Simulation summary

* Mg5Zn3O8 [F222], neutral missing Mg atom (site 1 of 3), 32-atom host supercell: hybrid DFT (HSE06) (remark: doubtful: a hybrid seldom loses a moment, so this one has probably kept a false state from its start) calculated widest gap near the Fermi level 3.408 eV, calculated gap between filled and empty levels 0.000 eV, net spin moment of the cell 0.000 μB, largest spin moment on one atom 0.283 μB
* Ca2AgCu4As3 [P-4m2]: DFT-PBEsol density of states within about 0.4 eV of the Fermi level 0.305 states/eV per atom